Simulation summary

We ran vdW-DF-cx on BaGe2Br6 (R3) and found that its magnetic moment is 0.00 μB/atom.

We ran DFT-PBE on FeMoP (Pnma) and found that its magnetic moment is 0.00 μB/atom.

When Cd3Au2RhHo3 (P-62m) is calculated with DFT-r2SCAN (remark: 4f moments left out), the magnetic moment is 0.00 μB/atom.

We ran r²SCAN+rVV10 on R-Nb2O5 (C2/m) and found that its magnetic moment is 0.00 μB/atom.

We ran r²SCAN+rVV10 on MnCs4Se4 (Ama2) and found that its magnetic moment is 0.00 μB/atom.

We ran r²SCAN+rVV10 on Cs2TcBr4Cl (P4/mmm) and found that its magnetic moment is 0.00 μB/atom.

We ran r²SCAN+U+rVV10 on FeTlF4 (P-62m) and found that its magnetic moment is 0.00 μB/atom.

When Hf2CrMn2N5 (P2_1/m) is calculated with r²SCAN+rVV10, the magnetic moment is 0.00 μB/atom.